{"formula": "Zr₃Si₃N₈", "sg": "R3", "case": "uniaxially strained by +1.6% along [0001]", "xc": "DFT-PBE", "average lateral strain [%]": -0.467}